{"compound": "CaLa2B10O19", "space_group": "No. 5", "method": "r²SCAN", "average Bader volume of Ca [Å³]": 12.0, "average Bader volume of La [Å³]": 18.0, "average Bader volume of B [Å³]": 1.3, "average Bader volume of O [Å³]": 14.0}